Computed values

1. amorphous HfO₂ film surface with an areal OH density of 6.7/nm², reaction O-[C3H7Cl2Si]* + HfCl4 → O-HfCl3* + [C3H7Cl2Si]Cl* at a full inhibitor layer of trichloro(propyl)silane (bound by Si(nPr)Cl3 + H* → SiC3H7Cl2* + HCl; 2.5 per nm²), less one molecule per cell,, A = 1.19 nm² per cell: rev-vdW-DF2//r2SCAN+rVV10 (remark: not checked against measurements; one patch of a glass that a learned potential made) reaction energy from the separated reactants to the adsorbed products -0.32 eV